Simulation summary

r2SCAN on PBEsol geometries gives randomly located yttrium vacancy defects (V_Y) in YAl [Cmcm] (12% of Y sites, equivalent to 6.2 per 100 total lattice sites) (remark: even the perfect host changes shape in PBEsol, so it may not keep this structure; the lattice partly rebuilt itself on relaxing; a cell changed shape, which a film might not allow) a density of states at the Fermi level of 0.77 states/(eV atom).

PBEsol ΔSCF on r2SCAN geometries gives a sulfur-on-phosphorus substitution adjacent to a magnesium-on-gallium substitution in zinc-blende GaP (charge 0, atom: Mg with 3 P at 2.45 Å and 1 S at 2.47 Å, part of the defect) (remark: such values missed their lab check, which had only other elements; one k-point can split like atoms by about 0.3 eV; the frozen core may make Mg's shifts 10 to 20% too large) a core-level Mg 2p binding-energy shift (relative to Mg on Ga's site at charge -1) of 0.74 eV.